Simulation summary

Within r²SCAN+rVV10, InGa$_{7}$Bi$_{8}$ (space group F$\bar{4}$3m) is found to have a shear modulus of 22 GPa and a Young's modulus of 57 GPa. Within r²SCAN, Ni$_{12}$Ga$_{3}$Sn (space group P4/mmm) is found to have a shear modulus of 90 GPa and a Young's modulus of 236 GPa. Within r²SCAN, Ni$_{6}$GaSi (space group Fm$\bar{3}$m) is found to have a shear modulus of 108 GPa and a Young's modulus of 279 GPa. Sc$_{2}$S (space group Pnma) was studied in r²SCAN, where its shear modulus equals 57 GPa and its Young's modulus equals 140 GPa. Fe$_{9}$Ga$_{7}$O$_{24}$ (space group P1) was studied in r²SCAN+U, where its shear modulus equals 75 GPa and its Young's modulus equals 199 GPa. Mg2InTaO6 (space group R3) was studied in r²SCAN, where its shear modulus equals 86 GPa and its Young's modulus equals 222 GPa. antiperovskite Mn$_{3}$ZnN was studied in r²SCAN, where its shear modulus equals 79 GPa and its Young's modulus equals 197 GPa. Within r²SCAN, Y$_{8}$C$_{3}$OS$_{4}$ (space group R$\bar{3}$m) is found to have a shear modulus of 80 GPa and a Young's modulus of 194 GPa. Within r²SCAN, Pd$_{4}$Ge (space group P$\bar{4}$2$_{1}$c) is found to have a shear modulus of 29 GPa and a Young's modulus of 83 GPa. Cu$_{5}$Ag$_{4}$ (space group I4/mmm) was studied in r²SCAN, where its shear modulus equals 32 GPa and its Young's modulus equals 88 GPa. Sc$_{3}$PtCu$_{2}$ (space group P$\bar{3}$m1) was studied in r²SCAN, where its shear modulus equals 47 GPa and its Young's modulus equals 124 GPa. Within r²SCAN, Ba$_{6}$ZrO$_{8}$ (space group I4/mmm) is found to have a shear modulus of 45 GPa and a Young's modulus of 114 GPa. Ta2GaC MAX phase (space group P63/mmc) was studied in r²SCAN, where its shear modulus equals 121 GPa and its Young's modulus equals 306 GPa. CuHgTeI (space group Pna2$_{1}$) was studied in r²SCAN, where its shear modulus equals 11 GPa and its Young's modulus equals 29 GPa. Within r²SCAN, InAl$_{2}$P$_{3}$ (space group Cmc2$_{1}$) is found to have a shear modulus of 44 GPa and a Young's modulus of 113 GPa. Within r²SCAN+rVV10, AgSbS$_{16}$F$_{6}$ (space group C2/c) is found to have a shear modulus of 7 GPa and a Young's modulus of 18 GPa.